Calculated properties

Formula; System; Method; Remark; Result
clean α-quartz SiO2(0001) closed with siloxane bridges; one impact of a neutral 25 eV Ne atom, incident along the normal, aimed at a point 0.1 Å from the highest Si atom, on a line that passes 1.57 Å from O at the top and 1.51 Å from O 0.1 Å below the top, slab at 0 K, at the moment of the greatest force on the projectile; r²SCAN molecular dynamics; one trajectory, not a mean; "force F exerted on the projectile 54.7 eV/Å; separation between the projectile and its nearest Si neighbour 1.18 angstrom; vertical distance of the projectile below the host's top atom (negative above it) -0.44 angstrom; projectile's kinetic energy 1.91 eV"
Si(100)-(2×1) with Br-saturated dimers (1 Br on each dimer Si); one impact of a neutral 25 eV Kr atom, incident at 0° to the surface normal, trajectory 0.93 Å from Br (height 2.1 Å above the top) and 0.70 Å from a top-level Si, 0 K slab, snapshot at peak projectile force; r²SCAN molecular dynamics; one trajectory, not a mean; "force F exerted on the projectile 28.4 eV/Å; separation between the projectile and its nearest Br neighbour 1.87 angstrom; vertical distance of the projectile below the host's top atom (negative above it) -3.44 angstrom; projectile's kinetic energy 10.42 eV"
bare Si0.5Ge0.5(100), with buckled dimers (p(2×2)); one impact of a neutral 35 eV Ar atom, incident along the normal, aimed at a point 0.1 Å from the highest atom, which is Ge, on a line that passes 0.09 Å from Ge at the top and 1.84 Å from Ge 1.7 Å below the top, slab at 0 K, at the moment of the greatest force on the projectile; r²SCAN molecular dynamics; one trajectory, not a mean; "force F exerted on the projectile 84.8 eV/Å; separation between the projectile and its nearest Ge neighbour 1.39 angstrom; projectile's kinetic energy 3.76 eV"
Ge(100)-(2×1) with Cl-saturated dimers (1 Cl on each dimer Ge); one impact of a neutral 25 eV Ar atom, normal incidence, impact parameter 0.71 Å to Ge (2.6 Å below the top) and 1.29 Å to another Ge (4.0 Å below the top), slab at 0 K, at the instant of peak force on the projectile; r²SCAN molecular dynamics; one trajectory, not a mean; "force F exerted on the projectile 39.8 eV/Å; separation between the projectile and its nearest Ge neighbour 1.58 angstrom; vertical distance of the projectile below the host's top atom (negative above it) 1.13 angstrom; projectile's kinetic energy 2.28 eV"
reconstructed amorphous Al2O3 with F; one impact of a neutral 35 eV Ar atom, normal incidence (polar angle 0°), impact parameter 0.1 Å to the highest atom (F), 0.07 Å to F 1.3 Å above the top and 0.98 Å to Al at the top, slab temperature 0 K, at the force maximum on the projectile; r²SCAN molecular dynamics; "one trajectory, not a mean; a learned potential made the glass"; "force F exerted on the projectile 38.3 eV/Å; separation between the projectile and its nearest F neighbour 1.43 angstrom; vertical distance of the projectile below the host's top atom (negative above it) -2.45 angstrom; projectile's kinetic energy 13.59 eV"
clean Pt(111); one impact of a neutral 4 eV Xe atom, snapshot at maximum force on the projectile, 45° off normal, 0 K slab, initial line of flight 0.89 and 1.11 Å from two outermost-layer Pt atoms; r²SCAN molecular dynamics; one trajectory, not a mean; "force F exerted on the projectile 8.2 eV/Å; separation between the projectile and its nearest Pt neighbour 2.25 angstrom; vertical distance of the projectile below the host's top atom (negative above it) -2.06 angstrom; projectile's kinetic energy 1.64 eV"
initially bare monoclinic HfO2(-111), after adding 10.7 HF per nm²; one impact of a neutral 50 eV Ar atom, normal incidence, impact line 1.26 Å from a H atom 0.3 Å below the top and 1.79 Å from a F atom 0.2 Å below the top, slab at 0 K, at peak force on the projectile; r²SCAN molecular dynamics; one trajectory, not a mean; "force F exerted on the projectile 27.9 eV/Å; separation between the projectile and its nearest F neighbour 1.55 angstrom; vertical distance of the projectile below the host's top atom (negative above it) 1.20 angstrom"
clean W(100); one impact of a neutral 25 eV He atom, normal incidence, impact parameters 1.18 Å and 1.79 Å to two topmost W atoms, T = 0 K, at maximum force on the projectile; r²SCAN molecular dynamics; one trajectory, not a mean; "force F exerted on the projectile 68.1 eV/Å; separation between the projectile and its nearest W neighbour 1.07 angstrom; vertical distance of the projectile below the host's top atom (negative above it) 2.43 angstrom; projectile's kinetic energy 3.37 eV"